crystal	symmetry	theory	result
Y2Cu6Al	P-3m1	r²SCAN	absorption cross section per particle volume (C_abs/V) for a small sphere immersed in water, 400 to 700 nm 26 μm²/μm³; absorption cross section per particle volume (C_abs/V) for a small sphere immersed in water, 700 to 1350 nm 3.1 μm²/μm³
pyrophyllite dehydroxylate (Al2Si4O11)	-	r2SCAN+rVV10 shifted to the HSE06 gap	RI at 589 nm (vibration direction 26° from b) 1.53; refractive index (589 nm, 9° from c) 1.53; refractive index at 589 nm in a direction 56° from the a axis 1.54